1. MgNi5 (Cmmm): DFT-HSE06 calculated VBM–CBM gap 0.00 eV
2. monoclinic GdS2 (P21/c), (001) facet, 7.8-Å-thick slab: DFT-HSE06 calculated VBM–CBM gap 2.64 eV
3. orthorhombic TiNi5 (Cmmm): PBEsol+DMFT calculated VBM–CBM gap 0.00 eV
4. monoclinic Ru4NiAl5 (C2/m): HSE12 calculated VBM–CBM gap 0.00 eV